Calculated properties

W3MoS6Se2 (Cm), 2D sheet, thickness 1 layer / DFT (LDA) (remark: doubtful) / E_vac − E_CBM: 4.3 eV
α-quartz GeO2 (P3121), (0001) surface, 5.7 Å film / PBE+D3(BJ) (remark: doubtful: it includes the strain energy of another functional's geometry) / γ_surf: 1.8 J m⁻²
Zr2AlN (P63/mmc), neutral Al vacancy, 32-atom cell / DFT-PBE / density of states within about 0.4 eV of the Fermi energy: 0.478 states/eV per atom
BiBr3, sheet / DFT-PBEsol / E_vac − E_CBM: 4.2 eV
Sn3S5Se (P3m1), P substitutional on Se, substitution level 1/4 / PBE+D3(BJ) (remark: doubtful) / substitution energy: 1.8 eV
TaNbWSe6 (Cm) / optB88-vdW (remark: doubtful: the average over energy may be far from the value at the Fermi level itself, and can even change the other way) / density of states within about 0.4 eV of the Fermi energy: 0.406 states/eV per atom
Th4AsP3 (Im-3m), Si substitutional on As, substitution level 1/4 / r2SCAN+SOC (remark: doubtful: it includes the strain energy of another functional's geometry) / substitution energy: 1.8 eV
BiSb3Se6, 2D sheet / DFT-PBEsol / lattice parameter a: 4.025 Å / cell parameter along the b axis: 6.982 Å / thickness d from the bottommost to the topmost atom: 6.896 Å
Mg2AlInP2O10 (P21) / revPBE+D3(BJ) / theoretical width of the largest electronic gap close to EF: 3.966 eV / theoretical gap between the highest occupied and lowest unoccupied levels: 3.966 eV
InGaSSe (R3m), sheet, 1 layer / r2SCAN+D3(BJ) / formation energy per atom: -0.7 eV per atom
SiC (R3m), Al substitutional on Si, 1-in-16 doping, with -1% equibiaxial strain parallel to (111) / DFT-PBE / theoretical width of the largest electronic gap close to EF: 1.283 eV / theoretical gap between the highest occupied and lowest unoccupied levels: 0.000 eV [measured: undoped SiC (α, P63mc): band gap 3.03 eV (0 K)]
Ag3As (P63cm) / DFT-PBEsol / density of states within about 0.4 eV of the Fermi energy: 0.244 states/eV per atom
GeSb2STe3 (R3m) / hybrid DFT (HSE06) (remark: doubtful: the step to a band edge, which was taken from another method's bands, may not hold here) / theoretical direct gap Eg,dir: 0.532 eV
MoSTe (R3m), sheet, 1 layer / DFT (r2SCAN) (remark: doubtful) / VBM depth below vacuum: 4.6 eV
ZnTe (I-4m2), Cl substitutional on Te, 25% Cl doping, +1.2% biaxial strain in the (001) plane / PBE0 / theoretical gap between the highest occupied and lowest unoccupied levels: 0.000 eV
CrB (Cmcm), (001) surface, 7.3 Å film / DFT-PBE (remark: doubtful) / theoretical band-gap energy: 0.0 eV [measured: bulk CrB (orthorhombic, Bf type, Cmcm): band gap 0 eV (metallic, no gap)]